Simulation summary

crystal & space group & theory & remark & magnetic moment [μB per atom] \\
\hline
HgCd$_2$Se$_2$S & Cmc2$_1$, orthorhombic & r2SCAN+rVV10 & - & 0.00 \\
Ni$_5$Pd$_2$ & Ibam, orthorhombic & r2SCAN & - & 0.65 \\
BaAg$_2$MnV$_2$O$_8$ & P$\bar{3}$, trigonal & r2SCAN+U & the magnetic order is undecided & 0.36 \\
Mg$_2$HgZn$_2$Se$_5$ & I$\bar{4}$m2, tetragonal & r2SCAN+rVV10 & - & 0.00 \\
KPtBi$_2$ & R3m, rhombohedral & r2SCAN & - & 0.00 \\
NaPr$_2$RuO$_6$ & P2$_1$/c, monoclinic & r2SCAN+rVV10 & 4f moments left out & 0.00 \\
A15 V$_3$Sb & - & r2SCAN & - & 0.00 \\
Sc$_5$Sb$_3$S & P6$_3$/mcm, hexagonal & r2SCAN & - & 0.00 \\
KSmO$_2$ & R$\bar{3}$m, rhombohedral & r2SCAN & 4f moments left out & 0.00 \\
Dy$_3$NiSi$_2$ & Pnma, orthorhombic & r2SCAN & 4f moments left out; the magnetic order is undecided & 0.14 \\
Hf$_4$BN$_3$ & Pm$\bar{3}$m, cubic & r2SCAN & - & 0.00 \\
Ti$_3$Zn$_2$Al$_2$ & Cmmm, orthorhombic & r2SCAN & the magnetic order is undecided & 0.00 \\